First-principles data

We ran HSE06 at r²SCAN's lattice on a complex of silicon on the indium site and magnesium on the indium site in bixbyite In$_2$O$_3$ (charge 0, C1 symmetry) (remark: the structure may be metastable in r2SCAN; further local modes may be missing) and found that its ⟨d(Si–O)⟩ over 4 O neighbors of the defect Si is 1.685 Å and its ⟨d(Mg–O)⟩ over 3 O neighbors of the defect Mg is 2.103 Å.